DFT results

## monoclinic ZrO$_{2}$ (space group P2$_{1}$/c, monoclinic), Rh dopant on a Zr site (Rh$_{\mathrm{Zr}}$), charge -1, atom: Zr with 7 O at 2.06 to 2.30 Å, 3.6 Å from the defect
r²SCAN results
net Bader charge on Zr in the ground state: 2.65 e
Zr Bader charge variation ΔQ with respect to the perfect lattice: -0.01 e